At the RPBE on rescaled r²SCAN geometries level, the bound H–vacancy pair, with the vacancy on the Ni site, in cubic NiSi₂ (Fm3̄m, No. 225) (remark: not checked against measurements) shows a log₁₀ cv for 50% H trapping at 100 °C (cv in vacancies per host atom) of -10.0, a log₁₀ cv for 50% H trapping at 400 °C (cv in vacancies per host atom) of -5.6 and a log₁₀ cv for 50% H trapping at 800 °C (cv in vacancies per host atom) of -3.6.